* Ca2Rh3Ni in R-3m, -2% uniaxial strain along [1-100]: PET-OMat-S (machine-learned potential) lowest zone-center optical phonon frequency (negative if imaginary) 98.27 cm^-1